{"compound": "gas-phase dissociative ionization e⁻ + HfCl3(NMe2) → HfCl3 + NMe2⁺ + 2 e⁻", "method": "B2GP-PLYP-D3(BJ)//ωB97X-D3(BJ)", "remark": "not checked against measurements; a ground state's spin is unsure; the ion is taken intact, though it has a lower isomer", "thermochemical threshold at 0 K [eV]": 13.14}
{"compound": "gas-phase electron-impact dissociative ionization e + Bi(SH)3 → Bi(SH)2⁺ + SH + 2e", "method": "B2GP-PLYP-D3(BJ)//ωB97X-D3(BJ)", "remark": "not checked against measurements", "thermochemical threshold at 0 K [eV]": 9.54}
{"compound": "process e⁻ + GeH3(OH) → GeH3 + OH⁻ (dissociative attachment, gas phase)", "method": "PBE0-D3(BJ)//ωB97X-D3(BJ)", "remark": "not checked against measurements", "thermochemical threshold at 0 K [eV]": 2.51}
{"compound": "reaction BI2(g) + e⁻ → BI⁺(g) + I(g) + 2e⁻", "method": "B2GP-PLYP-D3(BJ)//ωB97X-D3(BJ)", "remark": "not checked against measurements", "thermochemical threshold at 0 K [eV]": 11.29}
{"compound": "electron-impact fragmentation of PtO2 gas into the cation PtO⁺ and the atomic anion O⁻", "method": "CCSD(T)//ωB97X-D3(BJ)", "remark": "not checked against measurements; some of this molecule's thresholds have a large triples correction", "thermochemical threshold at 0 K [eV]": 13.73}
{"compound": "gas-phase ion-pair formation e⁻ + Ir(hfac) → Ir⁺ + hfac⁻ + e⁻", "system": "hfac: hexafluoroacetylacetonato", "method": "PBE0-D3(BJ)//ωB97X-D3(BJ)", "remark": "not checked against measurements; includes a large, rough spin-orbit shift; a ground state's spin is unsure", "thermochemical threshold at 0 K [eV]": 8.32}
{"compound": "gas-phase electron-impact dissociative ionization e + Si2HCl5 → SiCl3⁺ + SiHCl2 + 2e", "system": "parent molecule: pentachlorodisilane", "method": "B2GP-PLYP-D3(BJ)//ωB97X-D3(BJ)", "remark": "not checked against measurements", "thermochemical threshold at 0 K [eV]": 11.10}
{"compound": "the gas-phase dissociative electron attachment e⁻ + SbI3 → SbI2⁻ + I", "method": "B2GP-PLYP-D3(BJ)//ωB97X-D3(BJ)", "remark": "not checked against measurements; a ground state's spin is unsure", "thermochemical threshold at 0 K [eV]": 0.00}
{"compound": "the gas-phase dissociative electron attachment e⁻ + ZnMe(hmds) → ZnMe⁻ + hmds", "system": "hmds: bis(trimethylsilyl)amido", "method": "PBE0-D3(BJ)//ωB97X-D3(BJ)", "remark": "not checked against measurements", "thermochemical threshold at 0 K [eV]": 3.17}
{"compound": "gas-phase dissociative ionization e⁻ + Ru(CO)4(thf) → Ru(CO)4⁺ + THF + 2 e⁻", "system": "thf: tetrahydrofuran", "method": "B2GP-PLYP-D3(BJ)//ωB97X-D3(BJ)", "remark": "not checked against measurements", "thermochemical threshold at 0 K [eV]": 8.50}
{"compound": "the gas-phase dissociative ionization e⁻ + SnEtCl3 → SnCl3⁺ + C2H5 + 2 e⁻", "method": "ωB97M-V//ωB97X-D3(BJ)", "remark": "not checked against measurements", "thermochemical threshold at 0 K [eV]": 11.45}
{"compound": "process GeHI(g) + e⁻ → GeI(g) + H⁺(g) + 2e⁻", "method": "B2GP-PLYP-D3(BJ)//ωB97X-D3(BJ)", "remark": "not checked against measurements", "thermochemical threshold at 0 K [eV]": 16.23}
{"compound": "process MoClBr3(g) + e⁻ → MoBr3(g) + Cl⁺(g) + 2e⁻", "method": "B2GP-PLYP-D3(BJ)//ωB97X-D3(BJ)", "remark": "not checked against measurements", "thermochemical threshold at 0 K [eV]": 16.47}
{"compound": "reaction CBrI2(g) + e⁻ → CI2⁺(g) + Br(g) + 2e⁻", "method": "ωB97M-V//ωB97X-D3(BJ)", "remark": "not checked against measurements", "thermochemical threshold at 0 K [eV]": 10.64}
{"compound": "the gas-phase dissociative electron attachment e⁻ + MoCl4(NCMe)2 → MoCl3(NCMe)2 + Cl⁻", "system": "NCMe: acetonitrile", "method": "B2GP-PLYP-D3(BJ)//ωB97X-D3(BJ)", "remark": "not checked against measurements", "thermochemical threshold at 0 K [eV]": -0.55}
{"compound": "reaction RhH(CO)(g) + e⁻ → Rh(CO)⁺(g) + H(g) + 2e⁻", "method": "B2GP-PLYP-D3(BJ)//ωB97X-D3(BJ)", "remark": "not checked against measurements", "thermochemical threshold at 0 K [eV]": 10.70}
{"compound": "gas-phase dissociative ionization e⁻ + MeCHO → CH2CHO + H⁺ + 2 e⁻", "system": "parent molecule: acetaldehyde", "method": "B2GP-PLYP-D3(BJ)//ωB97X-D3(BJ)", "remark": "this method's mean absolute error is over its lab check's limit", "thermochemical threshold at 0 K [eV]": 17.59}
{"compound": "the gas-phase dissociative electron attachment e⁻ + BH2F → BHF + H⁻", "method": "r²SCAN-D4//ωB97X-D3(BJ)", "remark": "not checked against measurements", "thermochemical threshold at 0 K [eV]": 3.55}
{"compound": "gas-phase electron-impact dissociative ionization e + MoF5(SH) → MoF5⁺ + SH + 2e", "method": "B2GP-PLYP-D3(BJ)//ωB97X-D3(BJ)", "remark": "not checked against measurements", "thermochemical threshold at 0 K [eV]": 11.44}
{"compound": "gas-phase dissociative electron attachment e⁻ + SeCl(SMe) → SeCl⁻ + SMe", "method": "B2GP-PLYP-D3(BJ)//ωB97X-D3(BJ)", "remark": "not checked against measurements", "thermochemical threshold at 0 K [eV]": 0.03}
{"compound": "the gas-phase ion-pair formation e⁻ + VOBr3 → VOBr2⁺ + Br⁻ + e⁻", "method": "r²SCAN-D4//ωB97X-D3(BJ)", "remark": "not checked against measurements", "thermochemical threshold at 0 K [eV]": 9.02}
{"compound": "process TaF(NH2)(g) + e⁻ → Ta(NH2)(g) + F⁺(g) + 2e⁻", "method": "ωB97M-V//ωB97X-D3(BJ)", "remark": "not checked against measurements; a ground state's spin is unsure", "thermochemical threshold at 0 K [eV]": 23.98}
{"compound": "gas-phase dissociative ionization e⁻ + BH2(SMe) → BH(SMe) + H⁺ + 2 e⁻", "method": "ωB97M-V//ωB97X-D3(BJ)", "remark": "not checked against measurements", "thermochemical threshold at 0 K [eV]": 17.90}
{"compound": "reaction IrCl(PF3)(g) + e⁻ → Ir(PF3)⁺(g) + Cl(g) + 2e⁻", "method": "PBE0-D3(BJ)//ωB97X-D3(BJ)", "remark": "not checked against measurements", "thermochemical threshold at 0 K [eV]": 11.70}